Compound	Symmetry	Functional	Result	experiment
orthorhombic Sr2Ag5In5 intermetallic	No. 47	r2SCAN meta-GGA	unscreened intraband plasma energy 5.53 eV; minimum principal-axis bare plasma energy ħω_p,min 4.95 eV; lowest plasmon excitation energy 10.10 eV; plasmonic figure of merit −ε′/ε″ at 633 nm 0.41; total solar absorptance of an opaque surface 31 %; luminous transmittance of a 10 nm thick film 26 %	-
orthorhombic LaAu10Bi intermetallic	No. 47	r2SCAN meta-GGA	unscreened intraband plasma energy 4.04 eV; minimum principal-axis bare plasma energy ħω_p,min 3.31 eV; lowest plasmon excitation energy 10.49 eV; plasmonic figure of merit −ε′/ε″ at 633 nm 0.41; total solar absorptance of an opaque surface 37 %; luminous transmittance of a 10 nm thick film 29 %	-
tetragonal La5AsTe4	No. 139	r²SCAN+rVV10	unscreened intraband plasma energy 3.97 eV; minimum principal-axis bare plasma energy ħω_p,min 3.14 eV; lowest plasmon excitation energy 10.42 eV; total solar absorptance of an opaque surface 58 %; luminous transmittance of a 10 nm thick film 68 %; bandwidth of hyperbolic dispersion 0.00 eV	-
orthorhombic CaZn2Ga intermetallic	No. 38	r2SCAN meta-GGA	unscreened intraband plasma energy 4.34 eV; minimum principal-axis bare plasma energy ħω_p,min 3.73 eV; lowest plasmon excitation energy 12.49 eV; plasmonic figure of merit −ε′/ε″ at 633 nm 0.40; total solar absorptance of an opaque surface 36 %; luminous transmittance of a 10 nm thick film 19 %	-
tetragonal Pt12CuSn3 intermetallic	No. 123	r2SCAN meta-GGA	unscreened intraband plasma energy 3.00 eV; minimum principal-axis bare plasma energy ħω_p,min 1.75 eV; lowest plasmon excitation energy 22.65 eV; plasmonic figure of merit −ε′/ε″ at 633 nm 0.01; total solar absorptance of an opaque surface 39 %; luminous transmittance of a 10 nm thick film 14 %	-
hexagonal YSc2Ga6 intermetallic	No. 191	r2SCAN meta-GGA	unscreened intraband plasma energy 4.88 eV; minimum principal-axis bare plasma energy ħω_p,min 4.48 eV; lowest plasmon excitation energy 14.96 eV; total solar absorptance of an opaque surface 43 %; luminous transmittance of a 10 nm thick film 17 %; bandwidth of hyperbolic dispersion 0.00 eV	-
orthorhombic SrLaAgAu intermetallic	No. 38	r2SCAN meta-GGA	unscreened intraband plasma energy 3.73 eV; minimum principal-axis bare plasma energy ħω_p,min 2.85 eV; lowest plasmon excitation energy 10.74 eV; plasmonic figure of merit −ε′/ε″ at 633 nm 0.73; total solar absorptance of an opaque surface 37 %; luminous transmittance of a 10 nm thick film 46 %	-
K	Cmcm	r2SCAN meta-GGA	unscreened intraband plasma energy 4.24 eV; lowest plasmon excitation energy 3.75 eV; plasmonic figure of merit −ε′/ε″ at 633 nm 12; total solar absorptance of an opaque surface 8 %; luminous transmittance of a 10 nm thick film 94 %; bandwidth of hyperbolic dispersion 0.00 eV	K (bcc, Im-3m): plasma energy = 3.72 eV (optical)
tetragonal MnNiAl2 intermetallic	No. 123	r2SCAN meta-GGA	unscreened intraband plasma energy 5.53 eV; minimum principal-axis bare plasma energy ħω_p,min 5.12 eV; lowest plasmon excitation energy 18.40 eV; plasmonic figure of merit −ε′/ε″ at 633 nm 0.10; total solar absorptance of an opaque surface 42 %; luminous transmittance of a 10 nm thick film 34 %	-
cubic BaCu3Se3 (barium copper selenide)	No. 223	r2SCAN meta-GGA	unscreened intraband plasma energy 2.79 eV; lowest plasmon excitation energy 13.90 eV; total solar absorptance of an opaque surface 68 %; luminous transmittance of a 10 nm thick film 82 %; mean ε2 over 800–2500 nm (interband only, no Drude term) 9.1	-
Hf5TaC4	C2/m	r2SCAN meta-GGA	unscreened intraband plasma energy 2.92 eV; minimum principal-axis bare plasma energy ħω_p,min 2.42 eV; lowest plasmon excitation energy 21.24 eV; total solar absorptance of an opaque surface 48 %; luminous transmittance of a 10 nm thick film 31 %; bandwidth of hyperbolic dispersion 0.00 eV	-
La2Cu3AuAs4	P-4m2	r2SCAN meta-GGA	unscreened intraband plasma energy 3.93 eV; minimum principal-axis bare plasma energy ħω_p,min 1.20 eV; lowest plasmon excitation energy 14.83 eV; total solar absorptance of an opaque surface 46 %; luminous transmittance of a 10 nm thick film 21 %; bandwidth of hyperbolic dispersion 0.38 eV	-
Pt12In3Bi	P4/mmm	r2SCAN meta-GGA	unscreened intraband plasma energy 2.64 eV; minimum principal-axis bare plasma energy ħω_p,min 1.79 eV; lowest plasmon excitation energy 20.00 eV; plasmonic figure of merit −ε′/ε″ at 633 nm 0.10; total solar absorptance of an opaque surface 38 %; luminous transmittance of a 10 nm thick film 14 %	-
monoclinic Y2Ga3Ge2 (yttrium gallium germanide)	No. 12	r2SCAN meta-GGA	unscreened intraband plasma energy 4.61 eV; minimum principal-axis bare plasma energy ħω_p,min 4.18 eV; lowest plasmon excitation energy 14.72 eV; plasmonic figure of merit −ε′/ε″ at 633 nm 0.12; total solar absorptance of an opaque surface 36 %; luminous transmittance of a 10 nm thick film 15 %	-
Ba2In4GaAl3	P-4m2	r2SCAN meta-GGA	unscreened intraband plasma energy 3.59 eV; minimum principal-axis bare plasma energy ħω_p,min 1.96 eV; lowest plasmon excitation energy 11.12 eV; total solar absorptance of an opaque surface 39 %; luminous transmittance of a 10 nm thick film 15 %; bandwidth of hyperbolic dispersion 0.00 eV	-
orthorhombic NiSc6S4 (nickel scandium sulfide)	No. 63	r2SCAN meta-GGA	unscreened intraband plasma energy 2.33 eV; minimum principal-axis bare plasma energy ħω_p,min 2.05 eV; lowest plasmon excitation energy 12.34 eV; plasmonic figure of merit −ε′/ε″ at 633 nm 0.37; total solar absorptance of an opaque surface 46 %; luminous transmittance of a 10 nm thick film 46 %	-
tetragonal Au2In3Al intermetallic	No. 115	r2SCAN meta-GGA	unscreened intraband plasma energy 7.38 eV; minimum principal-axis bare plasma energy ħω_p,min 7.24 eV; lowest plasmon excitation energy 10.75 eV; total solar absorptance of an opaque surface 27 %; luminous transmittance of a 10 nm thick film 16 %; bandwidth of hyperbolic dispersion 0.00 eV	-
LiEuGe2	Pnma	r2SCAN meta-GGA	unscreened intraband plasma energy 1.77 eV; minimum principal-axis bare plasma energy ħω_p,min 1.39 eV; lowest plasmon excitation energy 13.94 eV; total solar absorptance of an opaque surface 59 %; luminous transmittance of a 10 nm thick film 35 %; bandwidth of hyperbolic dispersion 0.00 eV	-
trigonal CaLaN (calcium lanthanum nitride)	No. 156	r²SCAN+rVV10	unscreened intraband plasma energy 1.76 eV; lowest plasmon excitation energy 6.24 eV; plasmonic figure of merit −ε′/ε″ at 633 nm 0.01; total solar absorptance of an opaque surface 58 %; luminous transmittance of a 10 nm thick film 65 %; bandwidth of hyperbolic dispersion 0.00 eV	-
tetragonal SrPdAgAs2 (strontium palladium silver arsenide)	No. 129	r2SCAN meta-GGA	unscreened intraband plasma energy 3.68 eV; minimum principal-axis bare plasma energy ħω_p,min 2.49 eV; lowest plasmon excitation energy 12.43 eV; plasmonic figure of merit −ε′/ε″ at 633 nm 0.55; total solar absorptance of an opaque surface 46 %; luminous transmittance of a 10 nm thick film 57 %	-
monoclinic Y4PdPSe2	No. 10	r2SCAN meta-GGA	unscreened intraband plasma energy 2.64 eV; minimum principal-axis bare plasma energy ħω_p,min 1.99 eV; lowest plasmon excitation energy 15.55 eV; total solar absorptance of an opaque surface 58 %; luminous transmittance of a 10 nm thick film 55 %; bandwidth of hyperbolic dispersion 0.00 eV	-
orthorhombic Y2ReB6 (yttrium rhenium boride)	No. 55	r2SCAN meta-GGA	unscreened intraband plasma energy 2.33 eV; minimum principal-axis bare plasma energy ħω_p,min 1.26 eV; lowest plasmon excitation energy 18.97 eV; total solar absorptance of an opaque surface 57 %; luminous transmittance of a 10 nm thick film 32 %; bandwidth of hyperbolic dispersion 0.00 eV	-
monoclinic VMoNi4 intermetallic	No. 12	r2SCAN meta-GGA	unscreened intraband plasma energy 5.04 eV; minimum principal-axis bare plasma energy ħω_p,min 3.46 eV; lowest plasmon excitation energy 13.25 eV; total solar absorptance of an opaque surface 35 %; luminous transmittance of a 10 nm thick film 10 %; bandwidth of hyperbolic dispersion 0.00 eV	-
orthorhombic Ti4Mn3Ga intermetallic	No. 47	r2SCAN meta-GGA	unscreened intraband plasma energy 3.76 eV; minimum principal-axis bare plasma energy ħω_p,min 3.00 eV; lowest plasmon excitation energy 17.16 eV; total solar absorptance of an opaque surface 44 %; luminous transmittance of a 10 nm thick film 28 %; bandwidth of hyperbolic dispersion 0.00 eV	-